First-principles data

tetragonal GaSc2Si2 (P4/mbm); hybrid DFT (HSE06); lowest zone-centre optic mode frequency (negative when imaginary) 93.77 cm⁻¹
LaTi2CoPd (I4mm); DFT-PBEsol; lowest zone-centre optic mode frequency (negative when imaginary) 111.9 cm⁻¹
trigonal Si5C (P3m1), biaxial ε∥ = -1.6%, (0001) plane; MACE-MPA-0 (machine-learned potential); lowest zone-centre optic mode frequency (negative when imaginary) 94.95 cm⁻¹
rhombohedral HgCs2Rb2P2 (R-3m); DFT (r2SCAN); lowest zone-centre optic mode frequency (negative when imaginary) 36.72 cm⁻¹; κl,avg (300 K) 0.624 W m-1 K-1; basal-plane (⊥ c) lattice thermal conductivity at T = 300 K 0.632 W m-1 K-1; lattice thermal conductivity in the c direction at 300 K 0.608 W m-1 K-1; average κL at 300 K (isotopically pure) 0.625 W m-1 K-1
CdZnAl4O8 (R3m); PET-MAD-S 1.6 (machine-learned potential); lowest zone-centre optic mode frequency (negative when imaginary) 130.9 cm⁻¹; κl,avg (300 K) 4.793 W m-1 K-1; basal-plane (⊥ c) lattice thermal conductivity at T = 300 K 4.243 W m-1 K-1; lattice thermal conductivity in the c direction at 300 K 5.894 W m-1 K-1; average κL at 300 K (isotopically pure) 4.841 W m-1 K-1
tetragonal InRuZr2 (P4/mmm); hybrid DFT (HSE06); lowest zone-centre optic mode frequency (negative when imaginary) 66.92 cm⁻¹
rhombohedral perovskite NbKO3, biaxial ε∥ = +1%, (11-20) plane; DFT (r2SCAN); lowest zone-centre optic mode frequency (negative when imaginary) 174.9 cm⁻¹; mean electronic dielectric constant ε∞ 4.766; static refractive index n(0) averaged over directions 2.183; vs observed: unstrained NbKO3 (Amm2): electronic permittivity 4.69, refractive index 2.3
AgCu6In (P-6m2); PET-OMAD-S (machine-learned potential); lowest zone-centre optic mode frequency (negative when imaginary) 69.64 cm⁻¹
Na3SbS2Se2 (Fmm2); DFT (r2SCAN); lowest zone-centre optic mode frequency (negative when imaginary) 44.76 cm⁻¹
L10 IrNb, uniaxial [100] strain of -0.5%; PET-OMAD-S (machine-learned potential); lowest zone-centre optic mode frequency (negative when imaginary) 148.9 cm⁻¹
orthorhombic PbGe3Si (Imm2); DFT (r2SCAN); lowest zone-centre optic mode frequency (negative when imaginary) 32.95 cm⁻¹
tetragonal AgPt2V (P4/mmm); DFT-PBEsol; lowest zone-centre optic mode frequency (negative when imaginary) 85.64 cm⁻¹